Calculated properties

Ca<sub>3</sub>MoO<sub>6</sub> in R-3, No. 148
functional: derived from the RPA on the volume (on r2SCAN's orbitals)
RPA mass density: 3.75 g/cm^3

Ta2NbC3 in Immm
functional: derived from the RPA on the volume (on r2SCAN's orbitals)
RPA mass density: 12.29 g/cm^3

Si<sub>2</sub>O<sub>3</sub>NH in P3<sub>1</sub>, No. 144
functional: derived from the RPA on the volume (on r2SCAN's orbitals)
RPA mass density: 2.49 g/cm^3

Hf<sub>3</sub>O<sub>4</sub>H<sub>4</sub> in P2<sub>1</sub>/m, No. 11
functional: derived from the RPA on the volume (on r2SCAN's orbitals)
RPA mass density: 10.42 g/cm^3